reaction Ru(tmm)(CO)* → Ru(CO)* + tmm* on Al-terminated RuAl(100), tmm: trimethylenemethane; harmonic transition-state theory on optB88-vdW//rev-vdW-DF2 (remark: the same calculation in rev-vdW-DF2 missed its lab check on barriers; DFT didn't follow the whole path; an earlier saddle may be higher); decadic logarithm of the forward rate coefficient in s⁻¹ at 200 °C: 4.1; decadic logarithm of the forward rate coefficient in s⁻¹ at 300 °C: 5.5; decadic logarithm of the forward rate coefficient in s⁻¹ at 400 °C: 6.4; log10 of the backward rate constant in site⁻¹ s⁻¹ at 300 °C and unit coverages: 3.9
*CH$_3$C(C)CH$_2$ → *CH$_3$C(C)CH + *H on TaSi$_2$(10$\bar{1}$2) (Si-terminated); harmonic transition-state theory on RPBE//rev-vdW-DF2 (remark: the surface itself rearranges); decadic logarithm of the forward rate coefficient in s⁻¹ at 200 °C: 6.4; decadic logarithm of the forward rate coefficient in s⁻¹ at 300 °C: 7.5; decadic logarithm of the forward rate coefficient in s⁻¹ at 400 °C: 8.3
formation of RhF$_5$* and HF* from RhF$_6$* and H* on the Si-terminated (011) facet of MnP-type RhSi (b < a < c setting); harmonic transition-state theory on optB88-vdW//rev-vdW-DF2 (remark: the same calculation in rev-vdW-DF2 missed its lab check on barriers; only an estimate, as no saddle converged; further bonds break past the saddle); base-10 logarithm of the per-site forward rate constant in s⁻¹ at 200 °C and unit coverages: 0.2; base-10 logarithm of the per-site forward rate constant in s⁻¹ at 300 °C and unit coverages: 2.5; base-10 logarithm of the per-site forward rate constant in s⁻¹ at 400 °C and unit coverages: 4.2; log10 of the backward rate constant in site⁻¹ s⁻¹ at 300 °C and unit coverages: -7.9
*CF$_4$ → *CF$_3$ + *F over Rh(211); harmonic transition-state theory on optB88-vdW//rev-vdW-DF2 (remark: the same calculation in rev-vdW-DF2 missed its lab check on barriers); decadic logarithm of the forward rate coefficient in s⁻¹ at 200 °C: -2.4; decadic logarithm of the forward rate coefficient in s⁻¹ at 300 °C: 0.4; decadic logarithm of the forward rate coefficient in s⁻¹ at 400 °C: 2.3; log10 of the backward rate constant in site⁻¹ s⁻¹ at 300 °C and unit coverages: -7.2; log10 of the reaction probability per incident gas molecule at 300 °C: -12.2